Simulation summary

Task: estimate the r2SCAN+rVV10 result for a free-standing Hf$_{0.5}$Zr$_{0.5}$O$_{2}$ slab (parent phase: polar orthorhombic Pca21, orientation: (101), cation layers: 8) (P$_{s}$ along c, interleaved Hf and Zr atomic layers, H⁺(ads) on the negative surface and OH⁻(ads) on the positive, 2 each per 37 Å² cell) (remark: the same calculation in HSE06 missed its lab check; it may have no barrier to the lower form; sensitive to the arrangement of H; only metastable; the k-mesh can miss a band edge).
Answer: ionization energy (IE) from the bulk VBM at the face with positive polarization charge 5.86 eV and ionization energy (IE) from the bulk VBM at the face with negative polarization charge 5.30 eV

Q: What does one-shot HSE06 on r2SCAN+rVV10 orbitals and geometries give for an antipolar o-ZrO$_{2}$ (011) film (Pbca, freestanding, 8 cation layers thick) (Miller indices referred to a 10.1 × 5.3 × 5.1 Å cell, clean surface) (remark: this method missed its lab check; the k-mesh can miss a band edge)?
A: The ionisation potential from the bulk valence band maximum averaged over the two faces is 7.59 eV.

Q: What does r2SCAN+rVV10 give for a free-standing (110) film of 8 cation layers cut from polar orthorhombic (Pca21) HfO2 (polar axis c, 2×1 cell, bare) (remark: not checked against measurements; the k-mesh can miss a band edge)?
A: The IP (average of both sides) is 5.85 eV, the mean electron affinity of the two faces is 1.61 eV and the calculated E$_{g}$ (counting any surface states) is 4.2 eV.